First-principles data

1. dissociative attachment process e + GeOBr$_2$ → Br + GeOBr⁻ in the gas phase: PBE0-D3(BJ)//ωB97X-D3(BJ) (remark: not checked against measurements) thermochemical reaction threshold ΔE(0 K) -0.68 eV
2. reaction RuF2(CO)2(g) + e⁻ → RuF(CO)2⁺(g) + F(g) + 2e⁻: B2GP-PLYP-D3(BJ)//ωB97X-D3(BJ) (remark: not checked against measurements; a ground state's spin is unsure) thermochemical reaction threshold ΔE(0 K) 12.55 eV
3. gas-phase dissociative ionization e⁻ + WO2(OMe) → WO2⁺ + OCH3 + 2 e⁻: r2SCAN-D4//ωB97X-D3(BJ) (remark: not checked against measurements) thermochemical reaction threshold ΔE(0 K) 13.53 eV
4. gas-phase dissociative ionization e⁻ + SiMe2(nPr) → SiMe(nPr) + CH3⁺ + 2 e⁻: PBE0-D3(BJ)//ωB97X-D3(BJ) (remark: not checked against measurements) thermochemical reaction threshold ΔE(0 K) 12.80 eV
5. the gas-phase ion-pair formation e⁻ + iPrCp → C5H4⁻ (SMILES [C]1C=CC=C1) + iPr⁺ + e⁻, parent molecule: isopropylcyclopentadienyl radical: ωB97M-V//ωB97X-D3(BJ) (remark: not checked against measurements) thermochemical reaction threshold ΔE(0 K) 9.89 eV
6. the gas-phase dissociative ionization e⁻ + NiF(OH) → NiF + OH⁺ + 2 e⁻: B2GP-PLYP-D3(BJ)//ωB97X-D3(BJ) (remark: not checked against measurements) thermochemical reaction threshold ΔE(0 K) 16.61 eV
7. gas-phase ion-pair formation e⁻ + BCl2(NMe3) → BCl2⁻ + NMe3⁺ + e⁻: CCSD(T)//ωB97X-D3(BJ) (remark: not checked against measurements) thermochemical reaction threshold ΔE(0 K) 7.91 eV
8. gas-phase dissociative ionization e⁻ + GeMe(NH2)2 → GeMe(NH2)⁺ + NH2 + 2 e⁻: CCSD(T)//ωB97X-D3(BJ) (remark: not checked against measurements) thermochemical reaction threshold ΔE(0 K) 10.10 eV
9. gas-phase ion-pair formation e⁻ + Ru(allyl)Br(CO) → Ru(allyl)(CO)⁺ + Br⁻ + e⁻: r2SCAN-D4//ωB97X-D3(BJ) (remark: not checked against measurements) thermochemical reaction threshold ΔE(0 K) 7.35 eV
10. the gas-phase dissociative ionization e⁻ + IrF(NH2) → Ir(NH2)⁺ + F + 2 e⁻: r2SCAN-D4//ωB97X-D3(BJ) (remark: not checked against measurements; a ground state's spin is unsure) thermochemical reaction threshold ΔE(0 K) 12.98 eV
11. ionizing electron collision that splits a free BO molecule to give O + B⁺ + 2e: PBE0-D3(BJ)//ωB97X-D3(BJ) (remark: not checked against measurements) thermochemical reaction threshold ΔE(0 K) 16.97 eV
12. gas-phase dissociative ionization e⁻ + tmeda → CH3NCH2CH2N(CH3)2⁺ (rearranged) + CH3 + 2 e⁻, parent molecule: tetramethylethylenediamine: ωB97M-V//ωB97X-D3(BJ) thermochemical reaction threshold ΔE(0 K) 8.06 eV
13. the gas-phase dissociative ionization e⁻ + Si(tBu)F2 → SiF2 + tBu⁺ + 2 e⁻: ωB97M-V//ωB97X-D3(BJ) (remark: not checked against measurements; unsure, as CCSD(T) disagrees) thermochemical reaction threshold ΔE(0 K) 7.85 eV
14. the gas-phase dissociative ionization e⁻ + Co(CO)(NO)(NCMe) → Co(CO)(NCMe)⁺ + NO + 2 e⁻, NCMe: acetonitrile: B2GP-PLYP-D3(BJ)//ωB97X-D3(BJ) (remark: not checked against measurements) thermochemical reaction threshold ΔE(0 K) 6.98 eV
15. gas-phase dissociative attachment (e + Ge(SH)$_2$ → SH + Ge(SH)⁻): CCSD(T)//ωB97X-D3(BJ) (remark: not checked against measurements) thermochemical reaction threshold ΔE(0 K) 2.24 eV
16. the gas-phase ion-pair formation e⁻ + HfF(NMe2) → HfF⁺ + NMe2⁻ + e⁻: ωB97M-V//ωB97X-D3(BJ) (remark: not checked against measurements; spin-contaminated) thermochemical reaction threshold ΔE(0 K) 10.50 eV
17. gas-phase ion-pair formation e⁻ + GeCl2(SMe2) → GeCl2⁻ + Me2S⁺ + e⁻: ωB97M-V//ωB97X-D3(BJ) (remark: not checked against measurements) thermochemical reaction threshold ΔE(0 K) 7.93 eV
18. electron-induced heterolysis SnCl(NH$_2$) → SnCl⁺ + NH$_2$⁻ in the gas phase: B2GP-PLYP-D3(BJ)//ωB97X-D3(BJ) (remark: not checked against measurements) thermochemical reaction threshold ΔE(0 K) 9.74 eV
19. gas-phase dissociative electron attachment e⁻ + AsH2(NEtMe) → AsH(NEtMe)⁻ + H: ωB97M-V//ωB97X-D3(BJ) (remark: not checked against measurements) thermochemical reaction threshold ΔE(0 K) 1.88 eV
20. gas-phase dissociative electron attachment e⁻ + BH(OMe)2 → BH(OMe) + OCH3⁻: B2GP-PLYP-D3(BJ)//ωB97X-D3(BJ) (remark: not checked against measurements) thermochemical reaction threshold ΔE(0 K) 4.28 eV
21. gas-phase ion-pair formation e⁻ + VMe3 → VMe2⁺ (rearranged) + CH3⁻ + e⁻: CCSD(T)//ωB97X-D3(BJ) (remark: not checked against measurements) thermochemical reaction threshold ΔE(0 K) 8.93 eV
22. gas-phase dissociative ionization e⁻ + GeMe3(CF3) → GeMe3 + CF3⁺ + 2 e⁻: PBE0-D3(BJ)//ωB97X-D3(BJ) (remark: not checked against measurements) thermochemical reaction threshold ΔE(0 K) 12.45 eV
23. F⁺ fragment ion production via e⁻ + HfF(NH$_2$) → Hf(NH$_2$) + F⁺ + 2e⁻ in the gas phase: ωB97M-V//ωB97X-D3(BJ) (remark: not checked against measurements; the spin-orbit correction may lower a closed shell slightly too much) thermochemical reaction threshold ΔE(0 K) 24.27 eV
24. dissociative attachment process e + ScCl$_2$I → Cl + ScClI⁻ in the gas phase: ωB97M-V//ωB97X-D3(BJ) (remark: not checked against measurements) thermochemical reaction threshold ΔE(0 K) 3.35 eV
25. the gas-phase dissociative ionization e⁻ + Co(SiH3)(CO)4 → Co(SiH3)(CO)3⁺ + CO + 2 e⁻: ωB97M-V//ωB97X-D3(BJ) (remark: not checked against measurements; far from the other functionals; the double hybrid and the other functionals disagree) thermochemical reaction threshold ΔE(0 K) 8.52 eV
26. dissociative electron capture by gaseous RhF$_3$ to give RhF$_2$ + F⁻: CCSD(T)//ωB97X-D3(BJ) (remark: not checked against measurements) thermochemical reaction threshold ΔE(0 K) -0.83 eV
27. gas-phase dissociative electron attachment e⁻ + TiCp(NH2)3 → Ti(NH2)3⁻ + Cp: B2GP-PLYP-D3(BJ)//ωB97X-D3(BJ) (remark: not checked against measurements; a ground state's spin is unsure) thermochemical reaction threshold ΔE(0 K) 3.80 eV
28. gas-phase dissociative electron attachment e⁻ + 1,3-C4F6 → CF2CFCFCF⁻ + F, parent molecule: hexafluoro-1,3-butadiene: ωB97M-V//ωB97X-D3(BJ) (remark: not checked against measurements) thermochemical reaction threshold ΔE(0 K) 2.81 eV
29. gas-phase dissociative ionization e⁻ + BEtCl → BEt + Cl⁺ + 2 e⁻: CCSD(T)//ωB97X-D3(BJ) (remark: not checked against measurements) thermochemical reaction threshold ΔE(0 K) 16.89 eV
30. dissociative electron capture by gaseous CBr$_2$I to give CBrI + Br⁻: CCSD(T)//ωB97X-D3(BJ) (remark: not checked against measurements) thermochemical reaction threshold ΔE(0 K) -0.96 eV
31. gas-phase ion-pair formation e⁻ + Zn(iPr) → Zn⁺ + iPr⁻ + e⁻: r2SCAN-D4//ωB97X-D3(BJ) (remark: not checked against measurements) thermochemical reaction threshold ΔE(0 K) 10.18 eV
32. dissociative ionization of gas-phase VCl$_3$(SH) by electron impact to give VCl$_2$(SH)⁺ + Cl + 2e⁻: B2GP-PLYP-D3(BJ)//ωB97X-D3(BJ) (remark: not checked against measurements; the double hybrid and the other functionals disagree; spin-contaminated) thermochemical reaction threshold ΔE(0 K) 12.80 eV